Q: What does BEEF-vdW give for AgPt3 (space group P4/mmm)?
A: The E_f is 0.03 eV atom⁻¹.

Q: What does r²SCAN give for SnGe2STe2 (space group P3m1) (at 4 GPa)?
A: The unit cell dimension a is 4.087 Å, the c lattice constant is 10.26 Å, the density is 6.168 g/cm³, the ⟨dNN⟩ is 2.761 Å, the minimum distance from Ge to its nearest neighbors is 2.792 Å and the longest Ge bond length in the first coordination shell is 3.095 Å.

Task: estimate the r2SCAN+D4 result for ClPSe (space group P3m1).
Answer: E_f -0.22 eV atom⁻¹

Task: estimate the PBEsol result for GeMoSi3V (space group Cm) (+1.5% biaxial strain parallel to (100)).
Answer: DOS within ~0.2 eV of EF 0.367 states/eV per atom, strain energy 7.490 meV atom⁻¹ and avg. in-plane stress (+ = tension) 5.890 GPa

Q: What does BEEF-vdW give for C4S6 (space group P21/c) (remark: doubtful: it relaxed to a cell whose proportions differ from the given one's by over 8%)?
A: The E_f is 0.18 eV atom⁻¹.

Q: What does HISS give for Zn2SnGeP4 (space group I-4)?
A: The calculated band-gap energy is 2.29 eV.

Q: What does PBEsol give for AlFe2Ga3Rh6 (space group I4mm)?
A: The DOS within ~0.4 eV of EF is 0.564 states/eV per atom, the DOS spin polarization near EF is -52.61 %, the G_Hill is 83.97 GPa, the E_VRH is 223.2 GPa, the maximum phonon frequency at Γ (simulation cell) is 323.0 cm^-1 and the maximum spin magnetic moment on a single atom is 3.181 Bohr magnetons.

Q: What does r²SCAN give for GeNiPd (space group P4/nmm)?
A: The DOS within ~0.2 eV of EF is 0.153 states/eV per atom.